crystal, system, experimental value, method, remark, result
Sn on CdZnTe2(110), -, -, r2SCAN with HSE06 band edges, this method failed a lab check: a barrier's change between two contacts on one III–V crystal; this method failed a lab check: a barrier's change between two nitrides or other such compounds on Si or Ge, electron barrier 0.72 eV; hole barrier 0.76 eV
Ge(111)/MgRh interface, -, -, r2SCAN with HSE06 band edges, this method failed its lab check, electron barrier 0.68 eV; hole barrier -0.03 eV
"Si(110)/V5Si3 interface, with segregated Pt", -, -, r2SCAN with HSE06 band edges, this method failed its lab check, electron barrier 0.76 eV; hole barrier 0.36 eV
C2/m Hf2Te(001) on Cmcm InPO4(001), -, -, r2SCAN+rVV10 with HSE06 band edges, this method failed a lab check: a barrier's change between two metals on one substrate, electron barrier 2.08 eV; hole barrier 2.45 eV
orthorhombic NiGe(001) deposited on hexagonal GaN(11-20), -, -, r2SCAN+rVV10 with HSE06 band edges, this method failed a lab check: a barrier's change between two metals on one substrate, electron barrier 1.22 eV; hole barrier 1.97 eV
SiGe(001)/MoN interface, -, -, r2SCAN with HSE06 band edges, this method failed its lab check, electron barrier 0.78 eV; hole barrier 0.26 eV
P63/mmc Zr3Al3C5(0001) on P63/mmc SrCuAs(0001), -, -, r2SCAN+rVV10 with HSE06 band edges, this method failed a lab check: a barrier's change between two metals on one substrate, electron barrier 0.79 eV; hole barrier -0.26 eV
Au(111) coating on SiO2(001) (α-cristobalite type), -, "Au on SiO2 (amorphous): Schottky barrier for electrons 4.1 eV (film, relative to Al barrier set at 3.2 eV, MOS flat-band voltage)", r2SCAN+rVV10 with HSE06 band edges, -, electron barrier 3.84 eV
ScSi(010)/Si(001) interface with Se substituted for Si, sheet concentration of 1.69×10¹⁴ atoms/cm², -, r2SCAN, the Fermi level reaches a band edge; a lone dopant may differ; an idealized interface; this method failed its lab check, electron barrier 0.00 eV; hole barrier 0.78 eV
Nb2CS2/ML PtTe2 junction, -, -, r2SCAN+rVV10 with HSE06 band edges, "this method failed a lab check: a barrier's change between two contacts, against spectra", electron barrier 1.011 eV; hole barrier -0.36 eV
Si(111)/ZrB12 interface, -, -, r2SCAN with HSE06 band edges, this method failed its lab check, electron barrier 0.31 eV; hole barrier 0.81 eV
diamond(111)/CaMg2 interface, -, -, r2SCAN with HSE06 band edges, this method failed its lab check, electron barrier 4.04 eV; hole barrier 1.26 eV
GaN(000-1)/HfSn interface, -, -, r2SCAN with HSE06 band edges, this method failed its lab check, electron barrier 0.86 eV; hole barrier 2.29 eV
GaP(110)/Au interface, -, "Au on GaP: Schottky barrier for electrons 1.28 eV (n-type, photoresponse threshold), Schottky barrier for holes 0.75 eV (p-type)", r2SCAN with HSE06 band edges, this method failed a lab check: a barrier's change between two contacts on one III–V crystal; this method failed a lab check: a barrier's change between two nitrides or other such compounds on Si or Ge, electron barrier 1.46 eV; hole barrier 0.78 eV
GaSb(110)/TiAl interface, -, -, r2SCAN with HSE06 band edges, this method failed a lab check: a barrier's change between two contacts on one III–V crystal; this method failed a lab check: a barrier's change between two nitrides or other such compounds on Si or Ge, electron barrier 0.32 eV; hole barrier 0.22 eV
InAlP2(001)/TiGe2 interface, -, -, r2SCAN with HSE06 band edges, this method failed a lab check: a barrier's change between two contacts on one III–V crystal; this method failed a lab check: a barrier's change between two nitrides or other such compounds on Si or Ge, electron barrier 1.27 eV; hole barrier 0.97 eV